First-principles data

Task: estimate the r2SCAN, of the electrons alone, at long wavelengths result for orthorhombic Ti3GeO8 [#21].
Answer: birefringence 0.021 and refractive index (RI) 2.329

Task: estimate the PBE0, of the electrons alone, at long wavelengths result for orthorhombic In2SiO5 [#58].
Answer: birefringence 0.034 and refractive index (RI) 1.729

Q: What does r2SCAN0, of the electrons alone, at long wavelengths give for rhombohedral Ba3Dy4O9 [#155]?
A: The birefringence is 0.021 and the refractive index (RI) is 1.888.

Q: What does r2SCAN, of the electrons alone, at long wavelengths give for orthorhombic BaZn2O3 [#36]?
A: The birefringence is 0.029 and the refractive index (RI) is 1.996.

Q: What does r2SCANh, of the electrons alone, at long wavelengths give for rhombohedral Bi2MgSnO6 [#146]?
A: The birefringence is 0.047 and the refractive index (RI) is 2.198.

Q: What does r2SCANh, of the electrons alone, at long wavelengths give for trigonal GaGeO3 [#162]?
A: The birefringence is 0.064 and the refractive index (RI) is 1.880.

Task: estimate the r2SCAN, of the electrons alone, at long wavelengths result for monoclinic NaNbO(P2O7) [#14].
Answer: birefringence 0.114 and refractive index (RI) 1.639

Task: estimate the r2SCANh, of the electrons alone, at long wavelengths result for orthorhombic Tb4O4S3 [#38].
Answer: birefringence 0.475 and refractive index (RI) 2.290